Simulation summary

r2SCAN on HSE06 geometries predicts that a substitutional cobalt impurity in diamond (C) (charge -1, spin 1, about C3v symmetry, nucleus: C with 4 C at 1.52 to 1.55 Å, 3.91 Å from the atom with the most spin, mean of 6 alike) (remark: in a test radical the isotropic part was over 25% off the all-electron value) has a ¹³C isotropic hyperfine parameter a<sub>iso</sub> of 14.3 MHz and a ¹³C anisotropic hyperfine parameter b (A∥ = a + 2b) of 1.39 MHz.
DD-PBE0 on HSE06 geometries gives Al on Si's site next to a vacancy of C in 3C-SiC [F-43m] (3C polytype, charge 0, spin 1/2, about Cs symmetry, nucleus: C with 4 Si at 1.86 to 1.89 Å, 4.88 Å from the atom with the most spin, mean of 2 alike) a ¹³C isotropic hyperfine parameter a<sub>iso</sub> of 25.6 MHz, a ¹³C anisotropic hyperfine parameter b (A∥ = a + 2b) of 3.44 MHz and a Voronoi spin population of the atom of 0.036 electrons.
HSE06 predicts that C on O's site next to W on Hf's site in HfZrO4 [Pc] (polar orthorhombic phase, Hf and Zr in alternate (001) planes, charge -1, spin 1/2, on the O site with 1 Hf and 2 Zr at a mean 2.11 Å, about C1 symmetry, nucleus: C with 1 W at 1.79 Å and 2 Zr at 2.15 to 2.22 Å, part of the defect, 1.79 Å from the atom with the most spin) has a ¹³C isotropic hyperfine parameter a<sub>iso</sub> of -13.7 MHz, a ¹³C anisotropic hyperfine parameter b (A∥ = a + 2b) of 4.77 MHz, a Voronoi spin population of the atom of -0.068 electrons, an atomic s spin population ρ<sub>s</sub> (PAW sphere) of -0.003 electrons and a net p-electron spin within the atom's projector augmented-wave sphere of -0.049 electrons.
HSE06 predicts that calcium incorporated on the aluminum sublattice adjacent to carbon incorporated on the oxygen sublattice in corundum (Al<sub>2</sub>O<sub>3</sub>) (charge 0, spin 1/2, about C1 symmetry, nucleus: C with 1 O at 1.51 Å, 3 Al at 1.91 to 2.14 Å and 1 Ca at 2.31 Å, part of the defect and with the most spin) (remark: this charge is never the stable one) has a ¹³C isotropic hyperfine parameter a<sub>iso</sub> of 55.4 MHz, a ¹³C anisotropic hyperfine parameter b (A∥ = a + 2b) of 67.7 MHz, a Voronoi spin population of the atom of 0.635 electrons, an atomic s spin population ρ<sub>s</sub> (PAW sphere) of 0.020 electrons and a net p-electron spin within the atom's projector augmented-wave sphere of 0.361 electrons.